Calculated properties

compound & space group & case & lab value & functional & result \\
\hline
AlAs & - & biaxially strained by -4.5% in the (001) plane & - & DFT (PBEsol) & energy relative to the unstrained cell 34.37 meV/atom; mean in-plane stress, positive in tension -5.607 GPa \\
Y$_{3}$GaAl$_{2}$N$_{6}$ & P3m1 & - & - & HSE06@PBE & calculated band gap 2.5 eV \\
AlB3N4 & Imm2 & - & - & HSE06+D3(BJ)-ATM & calculated band gap 4.4 eV \\
TaW$_{3}$S$_{4}$Se$_{4}$ & P3m1 & - & - & PBE+D3(BJ) & lattice constant a 3.253 Å; lattice constant c 24.80 Å; density 8.597 g/cm³; mean distance to the nearest neighbour 2.475 Å; shortest distance from Ta to its first shell of neighbours 2.455 Å; longest distance from Ta to its first shell of neighbours 2.456 Å \\
bronze-phase TiO$_{2}$ & - & - & TiO2 (anatase, I41/amd): hole mass = 0.8 m_e & DFT (PBE) & hole mass (harmonic mean over directions) 3.767 m_e \\
Cs$_{2}$NiO$_{2}$ & I4/mmm & fixed Rb$_{2}$NiO$_{2}$ cell & - & LAK & magnetic moment 0.4 μB/atom \\
Ti$_{2}$Ni$_{2}$GeSi$_{3}$ & Pm & [100] axis strained uniaxially by +1% & - & DFT (PBE) & lattice constant a 5.970 Å; lattice constant b 2.891 Å; lattice constant c 6.558 Å; density 5.429 g/cm³; mean distance to the nearest neighbour 2.423 Å; shortest distance from Ni to its first shell of neighbours 2.303 Å \\
Hf$_{6}$NiSb$_{2}$ & P-62m & biaxially strained by +1% in the (0001) plane & - & DFT (PBEsol) & volume 20 Å³/atom \\
HfPdTe$_{4}$ & P2/m & - & - & r2SCAN+rVV10 & density of states within about 0.2 eV of the Fermi level 0.433 states/eV per atom \\
Bi$_{3}$SbTe$_{6}$ & R3m & biaxially strained by -2.4% in the (0001) plane & - & PBE+D3(BJ) & strain normal to the (0001) plane 2.621 % \\
SrPbHf2O6 & Pmm2 & - & - & HSE06@PBE & calculated smallest direct gap 4.772 eV \\
Sr$_{2}$ScTaO$_{6}$ & Amm2 & - & - & DFT (PBEsol) & shear modulus (Hill average) 76.80 GPa; Young's modulus (Hill average) 198.0 GPa; Poisson's ratio (Hill average) 0.289; longitudinal speed of sound in a polycrystal 6.439 km/s; transverse speed of sound in a polycrystal 3.507 km/s \\
Mo$_{4}$Te$_{3}$ & R-3m & - & - & DFT (PBE) & lattice constant a 3.307 Å; lattice constant c 44.50 Å; density 9.061 g/cm³; mean distance to the nearest neighbour 2.670 Å; shortest distance from Te to its first shell of neighbours 2.718 Å; longest distance from Te to its first shell of neighbours 3.307 Å \\
CuHP$_{2}$O$_{6}$ & R32 & - & - & PBE+D3(BJ) & volume 7 Å³/atom \\
MnNi$_{3}$Al$_{2}$ & P4/mmm & [100] axis strained uniaxially by -1.5% & - & DFT (LDA) & magnetic moment 0.7 μB/atom \\
ZnS & F-43m & under an applied pressure of 12 GPa & ZnS (β, F-43m) at ambient pressure: density = 4.09 g/cm³ (300 K) & DFT (PBEsol) & density 4.728 g/cm³; mean distance to the nearest neighbour 2.232 Å; shortest distance from Zn to another atom 2.232 Å \\